Compound	System	Functional	Remark	Harmonic wavenumber of the O–H stretching mode [1/cm]	Interatomic distance of the O–H bond [Å]	Bader charge of H [e]
low-density a-InGaZnO4 (5.24 g/cm³) with interstitial H	hydroxyl on Ga and In (O–metal distances 1.89 and 2.31 Å in that order), charge -1, closest O to H outside the hydroxyl at 2.34 Å	r2SCAN meta-GGA	a learned potential made the glass; this method's wavenumbers just missed their lab check	3597	0.975	0.63